DFT results

PBEsol bands without spin gives KMoO$_{3}$ [Pm$\bar{3}$m] (wavelength: 1064) a free electrons' plasma energy from the bands of 5.08 eV, a plasma edge from the bands of 2.04 eV, a ε1 at 1064 nm from the bands of -14.3 and a ε2 at 1064 nm from the bands of 2.0.